Within r2SCAN+U+rVV10, V2O3(OH) (space group Pmc21) is found to have a calculated density of 4.14 g cm⁻³ and an energy relative to competing phases of 12 meV per atom.